Simulation summary

MgCe2Ni2 (P4/mbm), (100) surface, 7.4 Å film / PET-OMat-S (machine-learned potential) / γ_surf 0.6 J/m^2
MgAuIn (F-43m), (110) slab, 6.8 Å thick film / r²SCAN+SOC / γ_surf 0.9 J/m^2
Rb2PdF3Br (Amm2), (110) slab, 9.0 Å thick film / vdW-DF-C09 (remark: doubtful: it includes the strain energy of another functional's geometry) / γ_surf 0.4 J/m^2
wolframite-type magnesium molybdate (P2/c), (001) slab, 7.3 Å thick film / r²SCAN / γ_surf 1.2 J/m^2
CoAg (P3m1), (11-20) slab, 8.1 Å thick film / GGA-PBEsol / γ_surf 1.4 J/m^2
Ta2CN (Cmc21), (110) surface, 8.2 Å film / PET-OMat-S (machine-learned potential) / γ_surf 2.6 J/m^2
ZrCoSi (P4/nmm), (100) slab, 5.6 Å thick film / r²SCAN+rVV10 / γ_surf 2.7 J/m^2
Ga3Al2N2Sb3 (Cm), (010) slab, 3.8 Å thick film / LDA / γ_surf 0.2 J/m^2